Hf3Se4Te2 [C2/m], ε_biax = -1.5% in the (100) plane | HSE06+D3(BJ) | calculated band gap 0.0 eV
Sr5BaSSe3Te2 [Cm], under uniaxial strain of -0.8% in the [100] direction | hybrid DFT (HSE06) | calculated band gap 2.6 eV